## H2(a) → 2 H(a) over Mo(110) predosed with O to 8.0 atoms/nm², periodic surface cell of 1.12 square nanometres
rev-vdW-DF2 results
remark: this method missed its lab check on clean surfaces' barriers; getting through the layer probably has a higher barrier; the top lies below the separated reactants or products
barrier height from the adsorbed reactant to the transition state: -0.04 eV
reverse activation energy relative to the separately adsorbed products: 0.79 eV
apparent activation barrier, referenced to the gas-phase reactant: -0.11 eV